crystal & symmetry & method & result & measured \\
\hline
monoclinic tungstia & P2_1/c & r2SCAN meta-GGA & formation energy -2.31 eV atom⁻¹ & formation enthalpy -201.45 kcal/mol (298 K, yellow form) \\
AlTc2Si2 & I4/mmm & DFT (PBEsol) & magnetization M 0.00 μB/atom & - \\
ZrRu2Zn & Fm-3m & r2SCAN meta-GGA & theoretical E_gap 0.00 eV & - \\
NaVF3 & Pnma & r2SCAN+U & mass density 3.57 g cm⁻³; energy above the lowest-energy combination of other phases -11 meV/atom & - \\
Al(N3)Cl2 & P-1 & r2SCAN, of the electrons alone, at long wavelengths & birefringence magnitude 0.352; index of refraction (n) 1.759 & - \\
MgI2O4F4 & C2/m & r2SCAN meta-GGA & mass density 4.14 g cm⁻³; energy above the lowest-energy combination of other phases 60 meV/atom; crystal binding energy relative to isolated atoms 3.22 eV atom⁻¹ & - \\
HgSr2 & P4/mmm & r2SCAN meta-GGA & magnetization M 0.00 μB/atom & - \\
In6HgCa & Fm-3m & r2SCAN meta-GGA & magnetization M 0.00 μB/atom & - \\
YSb2O4I & P4/mmm & G0W0 with spin-orbit coupling & theoretical E_gap 1.71 eV & - \\
PbTlSc4Y2C2 & I4/mmm & r2SCAN meta-GGA & formation energy -0.73 eV atom⁻¹ & - \\
TiNb2Au2 & I4mm & r2SCAN meta-GGA & electrical resistivity due to phonon scattering at 300 K along the least resistive direction 28.82 μΩ·cm; ratio of the largest to the smallest principal resistivity 2.48; r2SCAN electron-phonon resistivity at 77 K in the Ziman approximation 5.66 μΩ·cm; temperature coefficient of resistivity (TCR) due to electron-phonon scattering at 300 K, calculated with r2SCAN 0.362 % per K; τ_Drude (300 K, r2SCAN) 11.0 fs; plasma energy ħω_p (r2SCAN) 3.51 eV & - \\
Sn2SeS3 & R-3m & r2SCAN+rVV10 with independent particles and r2SCAN+rVV10's gap & high-frequency dielectric constant ε∞ in the independent-particle approximation 7.71; spread in the absorption edge across light polarizations 0.12 eV & - \\
LiCl2 & P42/mnm & r2SCAN+rVV10 & theoretical E_gap 0.64 eV & - \\
AlCoTh & C2/m & DFT (PBEsol) & atomic volume 19.0 Å³ per atom & - \\
RhYSi2 & Cmcm & r2SCAN meta-GGA & formation energy -0.99 eV atom⁻¹ & - \\
wurtzite magnesium telluride & - & HSE06 hybrid DFT & theoretical minimum vertical gap between the valence and conduction bands 3.37 eV & band gap 3.49 eV (β, wurtzite, direct) \\